Simulation summary

crystal  symmetry  system  method  electron affinity [eV]
In<sub>2</sub>Ga<sub>3</sub>P<sub>5</sub>(100)  Imm2, orthorhombic  8.0 Å thick film  WC  3.91